## Zn3Hg3Se4Te2 in Cm, neutral Zn(i), supercell size: 36 atoms
HSE results
largest displacement of a host atom: 2.797 Å

## Zn4PdIr2 in I4/mmm, neutral Pd(i), supercell size: 28 atoms
r²SCAN results
largest displacement of a host atom: 0.090 Å